According to HSE06 hybrid DFT, the (010) Cd5S3SeTe surface (Imm2) (4.3 Å film) has a mean nearest-neighbor separation of 2.502 Å, a distance between the top and bottom atomic planes of the slab of 6.652 Å and a minimum interatomic distance of 2.448 Å.